| formula | space group | system | experimental value | theory | result |
|---|---|---|---|---|---|
| ScGaN2 | P4/mmm | +1.6% uniaxial strain along [110] | - | optB88-vdW | strain energy per atom 2.166 meV per atom; longitudinal stress in uniaxial tension (+) or compression (−) 4.141 GPa |
| monoclinic BeHgZn2Te4 | Pm | +3% biaxial strain in the (001) plane | - | MACE-MPA-0 (machine-learned potential) | strain energy per atom 12.97 meV per atom; average in-plane normal stress (+ tensile, − compressive) 2.279 GPa |
| MgEuNdP3 | Pnma | - | - | PBE+U | volume 23.6 Å3/atom |
| cubic SnGe5N8 | F-43m | -1.6% uniaxial strain along [001] | - | PET-MAD-S 1.6 (machine-learned potential) | strain energy per atom 1.914 meV per atom; longitudinal stress in uniaxial tension (+) or compression (−) -3.642 GPa |
| sinoite (Si2N2O) | - | at 4 GPa | - | LDA | frequency of the lowest Γ-point optical mode (negative values denote imaginary frequencies) 209.0 1/cm |
| Cd5S2Se2Te | I-4m2 | -0.75% biaxial strain in the (100) plane | - | PET-MAD-S 1.6 (machine-learned potential) | volume 28.3 Å3/atom |
| R8 Si | R-3 | - | Si (Fd-3m): shear modulus = 66.2 GPa, Poisson's ratio = 0.22 (298 K), longitudinal speed of sound = 9 km/s (293 K); Si (diamond, Fd-3m): Young's modulus = 169 GPa (298 K, in the (111) plane), Knoop hardness = 1150 kgf/mm² (300 K) | LDA | G_VRH 66.59 GPa; isotropic Young's modulus in the Voigt–Reuss–Hill (VRH) scheme 159.8 GPa; relative energy E_rel (reference: Cmcm structure) 21.32 meV per atom; VRH Poisson's ratio 0.200; HV (empirical estimate) 10.05 GPa; polycrystalline longitudinal sound velocity 8.173 km s⁻¹ |
| cubic In4As3P | P-43m | - | - | MACE-MPA-0 (machine-learned potential) | bulk modulus B0 57 GPa |